W2O5Cl2 [C2/m] by HISS -> calculated electronic band gap at the HISS level 3.74 eV, calculated E_g^dir − E_g (HISS) 0.13 eV